Formula	Method	Remark	Electronic energy of reaction [eV]	Gibbs reaction energy at 200 °C, all gases at 1 bar each [eV]	Gibbs reaction energy at 300 °C, all gases at 1 bar each [eV]	Gibbs reaction energy at 400 °C, all gases at 1 bar each [eV]
the reaction Mo(PhMe)2(g) + 7 HCHO(g) → Mo(s) + 7 C2H2(g) + 7 CO(g) + 8 H2(g)	optB88-vdW//rev-vdW-DF2	this method missed its lab check, putting depositions too far uphill	18.54	6.72	4.68	2.62